Computed values

Cs$_4$TlCe$_3$Se$_8$ (space group R-3m)
functional: r2SCAN+rVV10
plasma frequency: 1.04 eV
rms Fermi velocity: 0.95 ×10⁵ m/s
resistivity times mean free path: 106 ×10⁻¹⁶ Ω m²
lowest plasma frequency: 0.20 eV
highest plasma frequency: 1.26 eV
resistivity times mean free path along best axis: 72.7 ×10⁻¹⁶ Ω m²

Ba$_2$Pd$_4$GeBi$_3$ (space group P-4m2)
functional: r2SCAN+rVV10
plasma frequency: 4.21 eV
rms Fermi velocity: 5.65 ×10⁵ m/s
resistivity times mean free path: 16.4 ×10⁻¹⁶ Ω m²
lowest plasma frequency: 2.31 eV
highest plasma frequency: 4.89 eV
resistivity times mean free path along best axis: 12.4 ×10⁻¹⁶ Ω m²

Co$_5$Ga$_4$Ge (space group P4/mmm)
functional: DFT (r2SCAN)
plasma frequency: 4.30 eV
rms Fermi velocity: 4.93 ×10⁵ m/s
resistivity times mean free path: 13.8 ×10⁻¹⁶ Ω m²
lowest plasma frequency: 2.80 eV
highest plasma frequency: 4.88 eV
resistivity times mean free path along best axis: 10.7 ×10⁻¹⁶ Ω m²

SrAuSn (space group Pnma)
functional: DFT (r2SCAN)
plasma frequency: 2.38 eV
rms Fermi velocity: 4.33 ×10⁵ m/s
resistivity times mean free path: 42.7 ×10⁻¹⁶ Ω m²
lowest plasma frequency: 1.31 eV
highest plasma frequency: 3.00 eV
resistivity times mean free path along best axis: 26.3 ×10⁻¹⁶ Ω m²

BaEuZn2O2Se2 (space group P3m1)
functional: DFT (r2SCAN)
plasma frequency: 1.06 eV
rms Fermi velocity: 2.00 ×10⁵ m/s
resistivity times mean free path: 178 ×10⁻¹⁶ Ω m²
lowest plasma frequency: 0.29 eV
highest plasma frequency: 1.28 eV
resistivity times mean free path along best axis: 121 ×10⁻¹⁶ Ω m²

Mg3Pd4In (space group I4/mmm)
functional: DFT (r2SCAN)
plasma frequency: 7.31 eV
rms Fermi velocity: 9.47 ×10⁵ m/s
resistivity times mean free path: 8.98 ×10⁻¹⁶ Ω m²
lowest plasma frequency: 7.27 eV
highest plasma frequency: 7.38 eV
resistivity times mean free path along best axis: 8.85 ×10⁻¹⁶ Ω m²

La$_2$Pt$_3$Si$_5$ (space group Ibam)
functional: DFT (r2SCAN)
plasma frequency: 3.00 eV
rms Fermi velocity: 4.83 ×10⁵ m/s
resistivity times mean free path: 29.3 ×10⁻¹⁶ Ω m²
lowest plasma frequency: 2.03 eV
highest plasma frequency: 3.46 eV
resistivity times mean free path along best axis: 22.9 ×10⁻¹⁶ Ω m²

Zr$_2$TiNi$_2$Pd$_2$As$_4$ (space group Pm)
functional: DFT (r2SCAN)
plasma frequency: 1.19 eV
rms Fermi velocity: 2.45 ×10⁵ m/s
resistivity times mean free path: 92.6 ×10⁻¹⁶ Ω m²
lowest plasma frequency: 1.08 eV
highest plasma frequency: 1.35 eV
resistivity times mean free path along best axis: 73.8 ×10⁻¹⁶ Ω m²

Fe$_7$Ga (space group I4/mmm)
functional: DFT (r2SCAN)
plasma frequency: 4.66 eV
rms Fermi velocity: 4.28 ×10⁵ m/s
resistivity times mean free path: 12.8 ×10⁻¹⁶ Ω m²
lowest plasma frequency: 4.39 eV
highest plasma frequency: 4.78 eV
resistivity times mean free path along best axis: 11.6 ×10⁻¹⁶ Ω m²

Sc$_3$Os$_2$Al (space group P4/mmm)
functional: DFT (r2SCAN)
plasma frequency: 4.64 eV
rms Fermi velocity: 5.58 ×10⁵ m/s
resistivity times mean free path: 13.9 ×10⁻¹⁶ Ω m²
lowest plasma frequency: 3.18 eV
highest plasma frequency: 5.22 eV
resistivity times mean free path along best axis: 11.1 ×10⁻¹⁶ Ω m²

YbPt$_2$Si (space group Pnma)
functional: DFT (r2SCAN)
plasma frequency: 1.53 eV
rms Fermi velocity: 0.95 ×10⁵ m/s
resistivity times mean free path: 28.2 ×10⁻¹⁶ Ω m²
lowest plasma frequency: 1.15 eV
highest plasma frequency: 1.77 eV
resistivity times mean free path along best axis: 23.3 ×10⁻¹⁶ Ω m²

Fe$_2$Pd$_6$Sb (space group Fmmm)
functional: DFT (r2SCAN)
plasma frequency: 3.42 eV
rms Fermi velocity: 4.32 ×10⁵ m/s
resistivity times mean free path: 19.2 ×10⁻¹⁶ Ω m²
lowest plasma frequency: 2.30 eV
highest plasma frequency: 4.26 eV
resistivity times mean free path along best axis: 12.5 ×10⁻¹⁶ Ω m²